Computed values

compound	symmetry	system	theory	remark	result
cubic BaF2	Fm-3m, no. 225	brittle cleavage parallel to the (100) crystallographic plane, fluorite type, cut sharing a single atomic layer between the two halves, F termination top and bottom	r²SCAN+rVV10 on r²SCAN geometries	not checked against measurements; this cut was chosen for its relaxed work, and a flat one may break fewer bonds	rigid work of separation (both faces together, unrelaxed) 2.26 J/m²; peak traction (in rigid separation, estimated at r2SCAN's peak opening) 13.1 GPa
gaseous ScH(NMe2)2	-	name: bis(dimethylamido)hydridoscandium	binary-encounter-Bethe (BEB) theory on G0W0 levels//ωB97X-D3(BJ)	not checked against measurements	total electron-impact ionization cross section at 10 eV 0.744 Å²; total electron-impact ionization cross section at 12 eV 2.04 Å²; total electron-impact ionization cross section at 15 eV 4.38 Å²; total electron-impact ionization cross section at 20 eV 9.30 Å²; total electron-impact ionization cross section at 30 eV 16.0 Å²; total electron-impact ionization cross section at 50 eV 21.3 Å²
trigonal Ni2Al3	P-3m1, no. 164	In diffusion by exchange with a vacancy, occupying the Al lattice site, associated with a missing Al atom	RPBE on r²SCAN geometries	the same calculation in r2SCAN missed its lab check; an upper bound	activation energy of diffusion at a fixed vacancy concentration 0.63 eV
baddeleyite-type HfO2	-	N incorporated on the O sublattice neighboring Sc incorporated on the Hf sublattice, charge -1, spin 1/2, on the O site with 4 Hf at a mean 2.20 Å, about C1 symmetry, nucleus: Hf with 6 O at 2.03 to 2.29 Å and 1 N at 2.13 Å, 2.13 Å from the atom with the most spin	r²SCAN on HSE06 geometries	this charge is never the stable one; the isotropic part lacks core polarization	isotropic ¹⁷⁷Hf hyperfine coupling a -19.1 MHz; axial ¹⁷⁷Hf hyperfine coupling b (A∥ = a + 2b) 0.86 MHz
CoAl	Pm-3m	in shear on (123) along [-1-11], other stresses relaxed	DFT (r2SCAN)	-	volume change (at 21% shear strain) 1.8 %; volume change (at 24.5% shear strain) 2.2 %; volume change (at 28% shear strain) 2.6 %; volume change (at 31.5% shear strain) 3.0 %; volume change (at 35% shear strain) 3.3 %
amorphous In-Ga-Zn oxide (In:Ga:Zn = 1:3:6)	-	Zn atom (bonded to 4 O; 3.19 Å from the defect) at interstitial H (charge -1; as H on metal; nearest metals Zn at 1.6 Å, Zn at 1.7 Å, Zn at 2.9 Å, Zn at 3.1 Å and Zn at 3.2 Å)	HSE06 on r²SCAN geometries	such values missed their lab check; a learned potential made the glass; usually not the lowest form at this charge; includes a lasting rearrangement of the glass; the sign means little, as η is near 1	quadrupole coupling C_Q of ⁶⁷Zn -18.1 MHz
lone Mo adatom on biaxially stretched single-layer WSe2 (1.5% tensile strain)	-	-	r²SCAN+rVV10	this method missed its lab check on metal adatoms	adsorption energy from the free atom (negative if bound) -0.749 eV
4H-SiC/SiO2 heterostructure formed on the polar faces	-	Si atom (bonded to 4 C at 1.74 to 1.90 Å; 2.8 Å from the defect's centre; 3.7 Å into the 4H-SiC from the interface at the Si face (0001) of 4H-SiC) at a Si vacancy (charge +1; spin moment 1 μB; 5.8 Å into the 4H-SiC from the interface at the Si face (0001) of 4H-SiC) in a stack	hybrid DFT (HSE06)	one small model of the interface; atoms move off their sites	intrinsic-atomic-orbital (IAO) charge of Si (ground state) 1.06 e
amorphous In-Ga-Zn oxide (In:Ga:Zn = 3:2:1)	-	In atom (neighbours O at 2.10, 2.13, 2.14 and 2.34 Å; H at 1.77 Å; nearest metal Zn at 2.93 Å; 1.77 Å from the defect) at an O vacancy holding one H (charge -1; as H on metal; the missing O was bonded to 2 In, 1 Ga and 1 Zn; nearest metals Ga at 1.6 Å, In at 2.1 Å, In at 2.2 Å, Zn at 2.9 Å and Zn at 3.0 Å)	LAK ΔSCF on r²SCAN geometries	not checked against measurements; a learned potential made the glass; it may ionize in a larger cell; metals trap two of the electrons, and in HSE06 such forms are almost never as stable as charge +1; without the cell's charged background, about 0.2 eV higher per unit of positive charge	core-level In 3d binding-energy shift (relative to its element's mean in the defect-free film) -0.40 eV
amorphous gallium-zinc oxide (5:1 Ga:Zn)	-	Ga atom (neighbours O at 1.83, 1.86 and 1.88 Å; H at 1.56 Å; nearest metal Ga at 3.19 Å; 1.56 Å from the defect) at an O vacancy holding one H (charge +1; as H on metal; the missing O was bonded to 3 Ga; nearest metals Ga at 1.7 Å, Ga at 2.3 Å, Ga at 2.5 Å, Ga at 2.9 Å and Ga at 3.3 Å)	LAK ΔSCF on r²SCAN geometries	not checked against measurements; a learned potential made the glass; without the cell's charged background, about 0.2 eV higher per unit of positive charge	core-level Ga 2p binding-energy shift (relative to its element's mean in the defect-free film) -0.69 eV
gaseous SbCl2(OtBu)⁻	-	doublet, anion of: (tert-butoxo)dichloroantimony	ωB97X-D3(BJ)	-	Hirshfeld charge on the Sb atom 0.27 e; Hirshfeld charge on each Cl atom -0.46 e; Hirshfeld charge on the tert-butoxo ligand -0.36 e; Hirshfeld spin population on the Sb atom 0.80; Hirshfeld spin population on each Cl atom 0.06; Hirshfeld spin population on the tert-butoxo ligand 0.09
a-SiO2 (4.1 F/nm²)	-	etch step (*O)2SiF2 + H(g) → (*O)SiHF2 + *O• (H• breaking the Si-O back bond, from the Si side), reactant geometry around one Si of the site: r(Si-F) = 1.56, 1.58 Å, r(Si-O) = 1.60, 1.61 Å, the 1.60 Å bond dissociates, in-plane cell area 1.45 nm²	RPBE//r²SCAN+rVV10	not checked against measurements; one patch of a glass that a learned potential made; one site of one small amorphous model; the surface is metastable, as it has a lower form	adsorption energy before reaction (negative if bound) 0.11 eV
Hf2Si2O5N2 (amorphous)	-	reaction Hf-O + H2 → Hf-H + H-O of one molecule with one Hf-O bond, at one 2.11 Å bond picked as typical, with the attacked Hf bonded to 4 O and 2 N, and the leaving O to 1 Si and 2 Hf at angles of 97° and 100° to the bond, at the transition state	r²SCAN+rVV10	a learned potential made the glass; other bonds change too	Bader charge of the attacked Hf 2.46 e; Bader charge of the leaving O -1.45 e; Bader charge of the molecule's attacking H -0.50 e; Bader charge of the transferred H 0.53 e
O diffusing outward at the Ni-terminated δ-phase Ni2Si(100) surface	-	b < a < c setting, 1.9 O/nm², from the most stable site 2.15–4.3 Å deep to the most stable site within 2.15 Å of the surface	rev-vdW-DF2	not checked against measurements; a lower route may have been missed; not the effective barrier, as the route passes a lower minimum that would trap the atom	energy of the saddle point relative to the starting site (without zero-point energy) 1.12 eV
F-43m AlP host with carbon incorporated at 1.56% of the phosphorus lattice positions (3.8×10²⁰ cm⁻³)	-	neutral dopants in a periodic supercell, undoped r2SCAN lattice parameters, without SOC	TASK on r²SCAN geometries	not checked against measurements	shift of the valence band edge on doping (aligned at the host's cores) 0.047 eV; spectral weight kept by the valence band edge 99 %; share of the valence band edge on C 1.6 %; shift of the conduction band edge on doping (aligned at the host's cores) 0.035 eV; spectral weight kept by the conduction band edge 100 %; share of the conduction band edge on C 0.3 %
solid Lu(diglyme)(hfac)3	-	molecular crystal, space group Pna21, 4 formula units per primitive cell, hypothetical packing copied from the Tb analogue	rev-vdW-DF2	-	density 2.043 g/cm³; shortest lattice constant 11.069 Å; middle lattice constant 12.327 Å; longest lattice constant 22.172 Å
orthorhombic Mo2C	Pbcn, no. 60	Cr in solid solution, chemical-potential range limited by precipitation of the pure elements or by vacancies forming spontaneously, without other compounds as competing phases	RPBE on r²SCAN geometries	the same calculation in r2SCAN missed its lab check	equilibrium activation energy of diffusion by Mo vacancies, from its most stable site (Mo-rich) 4.92 eV; equilibrium activation energy of diffusion by Mo vacancies, from its most stable site (C-rich) 4.65 eV
interstitial O atom in the vicinity of the a-Al2O3/a-In3GaZn2O8 interface	-	2.2 Å into the amorphous Al2O3 from interface 1, bonded to 1 Al + 1 In + 1 O at charge +2, bonded to 2 Al + 1 In at charge -2, Fermi level at the VBM of amorphous In3GaZn2O8, against O2 molecules	hybrid DFT (HSE06)	one site in one model; not checked against measurements	formation energy (charge +2) 0.08 eV; formation energy (charge +1) 0.08 eV; formation energy (charge 0) 1.25 eV
sphalerite ZnSe	-	Li incorporated on the Zn sublattice neighboring a H interstitial, charge 0, C3v symmetry, local vibrational mode: the 2nd highest of 3, 2-fold degenerate	DFT (r2SCAN)	the cell may be too small	share of the mode's kinetic energy (on the defect's Li) 0.85; share of the mode's kinetic energy (on the defect's H) 0.10
product complex of the gas-phase abstraction Ti(N(CH3)2)2Cl2 + SiH3 → Ti(N(CH3)2)2Cl + SiH3Cl	-	2S+1 = 2	r²SCAN-D4//ωB97X-D3(BJ)	not checked against measurements	enthalpy at 298 K relative to the separated reactants -7.6 kJ/mol
monolayer of MoS2	-	one impact of a neutral 25 eV Ne atom, incident along the normal, on a line that passes 1.44 Å from S at the top and 1.89 Å from S at the top, slab at 0 K, depths below the host's highest atom, negative above it	r²SCAN molecular dynamics	one trajectory, not a mean	kinetic energy of the projectile (at 0.8 fs) 25.01 eV; kinetic energy of the projectile (at 5 fs) 24.86 eV; kinetic energy of the projectile (at 9.3 fs) 23.81 eV; kinetic energy of the projectile (at 13.7 fs) 20.12 eV; kinetic energy of the projectile (at 16.6 fs) 16.73 eV; kinetic energy of the projectile (at 18.7 fs) 14.63 eV
Cl on O's site in amorphous In-Ga-Zn oxide (In:Ga:Zn = 10:1:1)	-	at an O site originally bonded to Ga at 1.86 Å, Ga at 1.87 Å, Zn at 1.97 Å	HSE06 (relaxed in HSE06)	a learned potential made the glass; not checked against measurements; one site in one model	Fermi level, counted upwards from the conduction band minimum, at which the ion takes two electrons and parts into a neutral O vacancy and a distant ion (charge +1) 1.50 eV
SiH3Cl(ads) on NbSi2(10-12) with Si termination and a precoverage of 13.7 Si/nm²	-	A = 1.53 nm²	optB88-vdW//rev-vdW-DF2	the same calculation in rev-vdW-DF2 missed its lab check on clean surfaces; an adsorbed state may be short-lived; the layer has a lower arrangement that the search missed; it binds differently on the clean surface	change in adsorption energy from the clean surface (positive if weaker) 0.37 eV
missing O atom with N added, near the boundary of amorphous La2O3 on amorphous HfO2	-	0.5 angstroms inside the HfO2 (amorphous) from interface 1	hybrid DFT (HSE06)	one site in one model	net spin moment (charge state +2) 1 μB; length of the N atom's shortest bond, to O (charge state +2) 1.359 Å; intrinsic atomic orbital (IAO) charge of the N atom (charge state +2) -0.31 e; largest Hirshfeld spin of one atom, on N (charge state +2) 0.57 μB